Computed values

the tetragonal (P42/nmc) phase of ZrO2 doped with La on 6.25% of cation sites, with 1.56% of the O sites vacant for charge compensation (in-plane lattice fixed to the polar phase's (111) plane at +1% biaxial strain, most stable orientation of this phase, one Zr30La2O63 special quasirandom structure) was studied in LDA (remark: the same calculation in r2SCAN+rVV10 missed its lab check), where its energy relative to the polar Pca21 film equals -12.1 meV per formula unit.